Within r2SCAN+U, LaCrTeO$_6$ [No. 163] (at T = 300 K) is found to have a frequency below which heat is carried (50%) of 72 cm-1 and a frequency below which heat is carried (90%) of 296 cm-1.

Within r2SCAN meta-GGA, SrSc$_2$O$_4$ [No. 63] (at T = 300 K) is found to have a frequency below which heat is carried (50%) of 88 cm-1 and a frequency below which heat is carried (90%) of 252 cm-1.

Within r2SCAN meta-GGA, Ge(TeO$_3$)$_2$ [No. 14] (at T = 300 K) is found to have a frequency below which heat is carried (50%) of 45 cm-1 and a frequency below which heat is carried (90%) of 103 cm-1.

Within r2SCAN meta-GGA, AlTaO$_4$ [No. 88] (at T = 600 K) is found to have a frequency below which heat is carried (50%) of 80 cm-1 and a frequency below which heat is carried (90%) of 444 cm-1.

Within r2SCAN+U, Ba$_4$Mn$_2$O$_7$ [No. 64] (at T = 600 K) is found to have a frequency below which heat is carried (50%) of 49 cm-1 and a frequency below which heat is carried (90%) of 137 cm-1.

MgHg2S3 [Cmc21] (at 300 K) was studied in r2SCAN+rVV10, where its frequency below which heat is carried (50%) equals 20 cm-1 and its frequency below which heat is carried (90%) equals 122 cm-1.

Within r2SCAN+rVV10, SrGa2Se4 [Cccm] (at 300 K) is found to have a frequency below which heat is carried (50%) of 40 cm-1 and a frequency below which heat is carried (90%) of 116 cm-1.

Within r2SCAN meta-GGA, Ba$_7$Cl$_2$F$_{12}$ [No. 174] (at T = 300 K) is found to have a frequency below which heat is carried (50%) of 33 cm-1 and a frequency below which heat is carried (90%) of 102 cm-1.